DFT results

crystal  symmetry  functional  result
TaNb6Pd  I4/mmm  PET-MAD-S 1.6 (machine-learned potential)  elastic stiffness coefficient c44 43.48 GPa; ν_VRH 0.355; longitudinal wave speed c_L in a polycrystal 4.537 km s⁻¹; polycrystalline transverse sound velocity 2.148 km s⁻¹; θ_D^el 276.2 K
Na2YInI6  R3  PET-OMat-S (machine-learned potential)  elastic stiffness coefficient c44 5.59 GPa; ν_VRH 0.330; longitudinal wave speed c_L in a polycrystal 2.168 km s⁻¹; polycrystalline transverse sound velocity 1.093 km s⁻¹; θ_D^el 104.3 K
CaSn2Te3  P-3m1  PET-OMat-S (machine-learned potential)  elastic stiffness coefficient c44 35.20 GPa; ν_VRH 0.256; longitudinal wave speed c_L in a polycrystal 3.541 km s⁻¹; polycrystalline transverse sound velocity 2.028 km s⁻¹; θ_D^el 208.7 K
Ti3IrAgIn3  P-6  PBEsol  elastic stiffness coefficient c44 72.76 GPa; ν_VRH 0.275; longitudinal wave speed c_L in a polycrystal 4.674 km s⁻¹; polycrystalline transverse sound velocity 2.603 km s⁻¹; θ_D^el 329.1 K
RbNaZn2Bi2  P-3m1  PBEsol  elastic stiffness coefficient c44 12.12 GPa; ν_VRH 0.236; longitudinal wave speed c_L in a polycrystal 2.701 km s⁻¹; polycrystalline transverse sound velocity 1.588 km s⁻¹; θ_D^el 169.9 K
Sc3HfAl8  P3m1  MACE-MPA-0 (machine-learned potential)  elastic stiffness coefficient c44 70.21 GPa; ν_VRH 0.228; longitudinal wave speed c_L in a polycrystal 7.070 km s⁻¹; polycrystalline transverse sound velocity 4.199 km s⁻¹; θ_D^el 527.5 K
Sc2InAlN4  R3m  PET-OMAD-S (machine-learned potential)  elastic stiffness coefficient c44 109.0 GPa; ν_VRH 0.246; longitudinal wave speed c_L in a polycrystal 8.172 km s⁻¹; polycrystalline transverse sound velocity 4.743 km s⁻¹; θ_D^el 709.3 K
Cd2Zn3SeTe4  R3m  PET-OMAD-S+D3(BJ) (machine-learned potential)  elastic stiffness coefficient c44 15.40 GPa; ν_VRH 0.344; longitudinal wave speed c_L in a polycrystal 3.576 km s⁻¹; polycrystalline transverse sound velocity 1.746 km s⁻¹; θ_D^el 191.8 K
NaAlPb2O6  R3  MACE-MPA-0 (machine-learned potential)  elastic stiffness coefficient c44 54.84 GPa; ν_VRH 0.263; longitudinal wave speed c_L in a polycrystal 4.917 km s⁻¹; polycrystalline transverse sound velocity 2.787 km s⁻¹; θ_D^el 394.3 K
CaHgO2  P63/mmc  MACE-MPA-0 (machine-learned potential)  elastic stiffness coefficient c44 2.95 GPa; ν_VRH 0.388
RbCa2O6At  R-3  PET-MAD-S 1.6 (machine-learned potential)  elastic stiffness coefficient c44 26.25 GPa; ν_VRH 0.293; longitudinal wave speed c_L in a polycrystal 4.535 km s⁻¹; polycrystalline transverse sound velocity 2.455 km s⁻¹; θ_D^el 317.2 K
MgZr4Ag  P4/mmm  SevenNet-l3i5 (machine-learned potential)  elastic stiffness coefficient c44 45.80 GPa; ν_VRH 0.363; longitudinal wave speed c_L in a polycrystal 4.158 km s⁻¹; polycrystalline transverse sound velocity 1.929 km s⁻¹; θ_D^el 230.1 K